Simulation summary

We ran r2SCAN meta-GGA on the (100) surface of BaVN3 (space group Cmcm) (6.4 Å film) (remark: doubtful: the cells may differ in a second way, such as a distortion that only some of them made, so their differences needn't come from the stated change) and found that its WF is 2.8 eV.

When the (001) surface of Ti2Pd5 (space group C2/c) (7.1 Å film) is calculated with HSE06 hybrid DFT, the WF is 4.0 eV.

We ran HSE12s on the Fe$_{2}$CoPd$_{3}$ (1 1 0) surface (space group P4/mmm) (t$_{film}$ = 7.5 Å) and found that its WF is 4.2 eV.

We ran HISS on the (001) surface of SrMnZrN3 (space group P21/m) (14.6 Å film) (remark: doubtful: this k-mesh is coarse for a metal) and found that its WF is 3.0 eV.

We ran r2SCAN+rVV10 on the W$_{4}$C$_{3}$ (11-20) surface (space group R-3m) (t$_{film}$ = 4.5 Å) and found that its WF is 4.6 eV.

We ran r2SCAN meta-GGA on the Sc$_{5}$SiS$_{4}$ (1 1 0) surface (space group I4/m) (t$_{film}$ = 17.5 Å) and found that its WF is 2.7 eV.

When the PbFe$_{2}$SnO$_{6}$ (1 1 0) surface (space group Pmn2$_{1}$) (t$_{film}$ = 8.9 Å) is calculated with rMS-RPBEl (remark: not the ground state), the WF is 4.5 eV.

When the Nb$_{5}$W$_{4}$Al (1 0 1) surface (space group P4/mmm) (t$_{film}$ = 9.5 Å) is calculated with DFT (PBEsol), the WF is 4.0 eV.

We ran r2SCAN meta-GGA on the Sc$_{2}$NiAl (1 1 0) surface (space group P4/mmm) (t$_{film}$ = 11.3 Å) and found that its WF is 3.8 eV.

When a (11-20) surface slab of TiV$_{2}$C$_{2}$ (~7 Å thick, indexed on the ordered crystal's axes, outermost Ti replaced by Mo) is calculated with DFT (PBEsol), the WF is 4.0 eV.

We ran r2SCAN meta-GGA on the Zr$_{2}$ZnN (1 0 0) surface (space group Cmcm) (t$_{film}$ = 8.1 Å) and found that its WF is 3.1 eV.

When the BaSrRhO$_{3}$ (1 0 0) surface (space group C2/m) (t$_{film}$ = 6.5 Å) is calculated with DFT (PBEsol), the WF is 2.3 eV.

We ran HISS on the In$_{3}$Se (10-10) surface (space group R-3m) (t$_{film}$ = 6.8 Å) and found that its WF is 4.0 eV.

When a (110) surface slab of Mg$_{3}$RhCu$_{2}$ (t ≈ 9 Å, outermost Mg atoms replaced with In) is calculated with HSE06 hybrid DFT, the WF is 4.4 eV.

We ran DFT (PBEsol) on the CsMo$_{3}$S$_{3}$ (0001) surface (space group P6$_{3}$/m) (t$_{film}$ = 6.6 Å) and found that its WF is 3.9 eV.

When the orthorhombic NiGe (0 0 1) surface (t$_{film}$ = 5.7 Å) is calculated with DFT (PBEsol), the WF is 4.4 eV.

When the IrPt (0 0 1) surface (space group I4$_{1}$/amd) (t$_{film}$ = 15.5 Å) is calculated with r2SCAN meta-GGA, the WF is 5.7 eV.

When the IrAl$_{3}$ (0 0 1) surface (space group Cmcm) (t$_{film}$ = 12.7 Å) is calculated with DFT (PBEsol), the WF is 4.3 eV.

When the Be$_{6}$NiZn (11-20) surface (space group R-3m) (t$_{film}$ = 3.7 Å) is calculated with DFT (PBEsol), the WF is 5.0 eV.

When the CaMg$_{2}$Cu$_{4}$ (1 0 0) surface (space group I4/mmm) (t$_{film}$ = 9.9 Å) is calculated with DFT (PBEsol), the WF is 4.1 eV.

When the Ba$_{2}$LaRhO$_{6}$ (1 1 0) surface (space group Fm-3m) (t$_{film}$ = 12.0 Å) is calculated with DFT (PBEsol), the WF is 4.0 eV.

We ran OFR2 on the YCo$_{4}$Sn$_{2}$Ge$_{4}$ (0 0 1) surface (space group I-42m) (t$_{film}$ = 8.3 Å) and found that its WF is 4.8 eV.

We ran DFT (PBEsol) on the MgYPd (0 0 1) surface (space group Pnma) (t$_{film}$ = 12.8 Å) and found that its WF is 3.2 eV.

When the (100) surface of ScAg8 (space group I4/mmm) (8.6 Å film) is calculated with r2SCAN+SOC, the WF is 4.3 eV.